Simulation summary

compound & symmetry & method & shear modulus [GPa] & Young's modulus [GPa] \\
\hline
Al₄SiO₈ & No. 115 & r2SCAN meta-GGA & 141 & 347 \\